Q: What does PBE+D3(BJ) give for sinoite (Si2N2O)?
A: The calculated smallest direct gap is 5.052 eV.

Task: estimate the DFT-r2SCAN result for InBNP in P3m1 (using the GaBNP cell parameters).
Answer: calculated smallest direct gap 0.534 eV

Task: estimate the DFT-HSE06 result for hafnium zirconium oxide (HfZr3O8) in P-42m (-3% isotropic strain within the (110) plane).
Answer: calculated smallest direct gap 5.753 eV

Q: What does DFT-PBEsol give for hafnium zirconium oxide (Hf3ZrO8) in I-42m?
A: The calculated smallest direct gap is 4.394 eV.